Computed values

DFT-PBEsol gives AlFe2Ge (Fmm2, #42) (ferromagnetic order) (remark: doubtful) a net magnetization of 0.03 Bohr magnetons per atom.
SCAN gives Pb4HgSeTe4 (I4/mmm) a photon energy at which the absorption coefficient reaches 10 μm⁻¹ of 1.087 eV, an optical reflectance for 589 nm light of 65.10 %, an optical extinction coefficient at a wavelength of 589 nm of 4.624, a RI at 193 nm of 1.168 and an optical extinction coefficient at a wavelength of 193 nm of 1.177.
DFT-r2SCAN gives Sn2Ru2Sr (I4/mmm, #139) a density of 7.634 g cm⁻³, an average nearest-neighbor distance of 2.785 Å, an a-axis lattice constant of 4.595 Å, a unit cell dimension c of 10.86 Å and an average nearest-neighbor distance at the 4-coordinate Sn site of 2.592 Å.
DFT-PBEsol predicts that Ni5CoO8 (F-43m, #216) ((111) biaxial strain, ε = +2%) (remark: doubtful) has an a-axis lattice constant of 8.091 Å, a density of 6.030 g cm⁻³, an average nearest-neighbor distance of 1.897 Å, a minimum first-shell coordination distance d_min of Ni of 1.876 Å, a maximum first-shell bond length around nickel of 1.964 Å and a lattice strain Δd/d0 of the (111) planes of -2.082 %.
PET-MAD-S 1.6 (machine-learned potential) gives SnGa3Zn4Sr2 (P-4m2, #115) a lowest optical phonon frequency at Γ (imaginary shown as negative) of 44.41 cm^-1.
WC predicts that Al7Sb5As2 (R3m, #160) ((0001) biaxial strain, ε = -2%) has a computed E_gap of 0.62 eV.
r²SCAN+rVV10 gives V2MoO8 (C2) (remark: doubtful: it includes the strain energy of another functional's geometry) a formation energy from the elements of -2.34 eV atom⁻¹.
DFT-PBEsol gives Al6NiRhCo4 (Imm2, #44) an a-axis lattice constant of 4.048 Å, a cell length b of 5.708 Å, a unit cell dimension c of 12.15 Å, a density of 6.617 g cm⁻³, an average nearest-neighbor distance of 2.450 Å and a minimum first-shell coordination distance d_min of Rh of 2.503 Å.
rev-vdW-DF2 predicts that mercury sulfide (P3121, #152) has a density of states within about 0.2 eV of the Fermi energy of 0.363 states/eV per atom and an energy per atom referenced to the P3221 structure of 116.1 meV atom⁻¹.
r²SCAN+D3(BJ) predicts that C6H8P2 (P21/c, #14) (remark: doubtful: the cell isn't fully relaxed) has a reciprocal of the direction-averaged inverse hole effective mass of 0.618 m0.
DFT-PBEsol predicts that Zn5Li4 (I4/mmm, #139) has an average volume per atom of 14.0 Å³ per atom.
SevenNet-0 (machine-learned potential) gives AlGaInSb3 (Cm, #8) (uniaxial [001] strain of -3%) an average volume per atom of 32.0 Å³ per atom.
DFT-r2SCAN predicts that Bi4Mg5Sr (P-3m1, #164) has a formation energy from the elements of -0.53 eV atom⁻¹.
DFT (LDA) gives CsRbBr2I4 (R-3m) (remark: without LO-TO splitting) a highest optical phonon frequency at Γ of 170 cm^-1.
DFT-r2SCAN predicts that In6GaAlN6Sb2 (Cm, #8) has a density of states within about 0.4 eV of the Fermi energy of 0.184 states/eV per atom.
DFT-r2SCAN gives Sn2CaS3 (I4/mmm, #139) a conduction-band effective mass of 0.12 m0.
HSE06+D3(BJ) gives C10H6Cl2N2S2 (P-1, #2) (P = 2 GPa) a computed E_gap of 3.01 eV.
DFT-HSE06 predicts that La2AsSe (Fmmm, #69) has a density of states within about 0.4 eV of the Fermi energy of 0.336 states/eV per atom.
DFT-HSE06 gives manganese ditelluride (Cmce, #64) ((001) biaxial strain, ε = -1.6%) a net magnetization of 1.05 Bohr magnetons per atom.
MGGAC gives silicon carbide (P3m1, #156) ((11-20) biaxial strain, ε = +2%) a computed minimum direct band gap of 3.507 eV. In experiments on unstrained SiC (3C, F-43m), the smallest direct gap is 6.0 eV (298 K).
PET-OMat-S+D3(BJ) (machine-learned potential) gives In2B2Al3Sb7 (R3m, #160) a polycrystalline shear modulus in the Voigt-Reuss-Hill approximation of 24.16 GPa, a Hill Young's modulus EH of 63.03 GPa, a single-crystal elastic constant C11 of 81.06 GPa, a single-crystal elastic constant C12 of 34.01 GPa, a single-crystal elastic constant C13 of 35.69 GPa and a single-crystal elastic constant C33 of 118.6 GPa.
PET-MAD-S 1.6 (machine-learned potential) predicts that ordered GeSe0.75Te0.25 (R3m, #160) has an average volume per atom of 27.4 Å³ per atom.
rev-vdW-DF2 gives TaPtTe4 (P2/m) a formation energy from the elements of -0.21 eV atom⁻¹.
MS2 gives SbAlPAs (Cm) a computed E_gap of 0.00 eV.